DFT results

compound  case  method  remark  result
elementary step CH₃OH* → CH₃* + OH* over Ru(101̄5) at a PhEt precoverage of 1.8 per nm²  1.69 nm² cell, PhEt: ethylbenzene  harmonic transition-state theory on RPBE//rev-vdW-DF2  only an estimate, as no saddle converged  log10 of the backward rate constant in s⁻¹ (300 °C, per site at unit coverages) -9.0; log10 of the reaction probability per collision from the gas (300 °C, if the layer doesn't block it) -15.6
step Ir(cyclo-CCH₂CH₂CHCHCH₂CH₂CH)(EtCp)* → Ir(EtCp)* + cyclo-CCH₂CH₂CHCHCH₂CH₂CH* on Ir(100)  -  harmonic transition-state theory on RPBE//rev-vdW-DF2  the saddle has no imaginary mode on a rigid slab; the barrier may be too low, as DFT didn't follow the whole path  log10 of the backward rate constant in s⁻¹ (300 °C, per site at unit coverages) -5.6